Computed values

2H-WSe2 (P63/mmc); GFN1-xTB (tight binding); bulk modulus: 55 GPa [experiment: bulk modulus = 72 GPa]
C7Si (P3m1); DFT-PBE; bulk modulus: 333 GPa
cubic RbPbBr3 (Pm-3m); DFT-PBEsol; bulk modulus: 22 GPa
rhombohedral ordered AlAs$_{0.5}$Sb$_{0.5}$ (R3m); DFT-PBE; bulk modulus: 56 GPa
trigonal ordered Si$_{0.5}$Ge$_{0.5}$ (P$\bar{3}$m1); GFN1-xTB (tight binding); bulk modulus: 78 GPa
tetragonal Sc$_3$InAl$_3$N$_7$ (scandium indium aluminum nitride) (I4mm); DFT-PBEsol; bulk modulus: 212 GPa
orthorhombic intermetallic Ti$_2$MoAl$_5$ (Pmm2); PET-OMAD-S (machine-learned potential); bulk modulus: 118 GPa
cubic ordered Hf$_{0.25}$Ti$_{0.75}$N (Pm$\bar{3}$m); MACE-MPA-0 (machine-learned potential); bulk modulus: 260 GPa
rhombohedral potassium arsenite (R$\bar{3}$m); SevenNet-0 (machine-learned potential); bulk modulus: 91 GPa
trigonal YIn$_5$N$_6$ (yttrium indium nitride) (P$\bar{3}$m1); DFT-PBEsol; bulk modulus: 175 GPa
trigonal ordered HgS$_{0.75}$Se$_{0.25}$ (P3m1), in the unit cell of Cd$_4$S$_3$Se; DFT-PBEsol; bulk modulus: 65 GPa
monoclinic Co$_2$GePt$_2$Si$_3$ (Pm); MACE-MPA-0 (machine-learned potential); bulk modulus: 184 GPa
tetragonal barium tritelluride (P$\bar{4}$2$_1$m); PET-OMat-S (machine-learned potential); bulk modulus: 30 GPa
cubic barium chloride (Fm$\bar{3}$m), in the unit cell of SrCl$_2$; DFT-PBEsol; bulk modulus: 59 GPa [experiment: unstrained BaCl2 (Pnma): bulk modulus = 47.2 GPa]
tetragonal ordered ZnS$_{0.5}$Se$_{0.5}$ (P$\bar{4}$m2); Stillinger-Weber (force field); bulk modulus: 78 GPa
rhombohedral ordered Cd$_{0.5}$Hg$_{0.5}$S (R3m); Stillinger-Weber (force field); bulk modulus: 65 GPa
cubic AsBiN$_2$Sr$_6$ (Fm$\bar{3}$m), in the unit cell of Sr$_6$N$_2$BiSb; DFT-PBE; bulk modulus: 41 GPa
monoclinic PtPdIr$_2$Si$_4$ (platinum palladium iridium silicide) (Pm); MACE-MPA-0 (machine-learned potential); bulk modulus: 194 GPa
rhombohedral HgMg$_3$SeTe$_3$ (R3m); PET-OMat-S (machine-learned potential); bulk modulus: 36 GPa
Ga3Al3P5As (Pmm2); DFT-PBE; bulk modulus: 77 GPa
Sn3GeO8 (Cmmm); rigid-ion Morse (force field); bulk modulus: 229 GPa
cubic iridium triphosphide (Im$\bar{3}$), in the unit cell of IrAs$_3$; DFT-PBEsol; bulk modulus: 73 GPa
tetragonal ordered Ti$_{0.5}$Hf$_{0.5}$C (P4/mmm); MACE-MPA-0 (machine-learned potential); bulk modulus: 245 GPa
tetragonal Pb$_2$GaNbO$_6$ (lead gallium niobium oxide) (P4/mmm); SevenNet-l3i5 (machine-learned potential); bulk modulus: 154 GPa